Calculated properties

[ωB97M-V//r2SCAN+rVV10] H-terminated diamond(100)-(2×1) with one H per dimer atom, etch step (*C)2(*CH)CH → the surface without it + CH2(g) (CH2 leaving, with its neighbour's H), 1.01 nm² slab cell (remark: r2SCAN+rVV10 missed its lab check on barriers; a spin crossing wasn't calculated; for the first to leave a perfect terrace; its electronic state is in doubt; no saddle was found; other bonds change too): activation energy E_a = 11.44 eV
[ωB97X-D3(BJ)] initial complex formed between Mo(CH2CHCHCH2)2 and H2O in the gas phase before the oxidative-addition step that yields MoH(CH2CHCHCH2)2(OH), multiplicity = 3: ΔS with respect to the free reactants at 298 K and 1 bar = -127.1 J/(mol K), sum of Hirshfeld charges on the atoms of the first reactant = -0.19 e, total spin population on the atoms of the first reactant = 1.97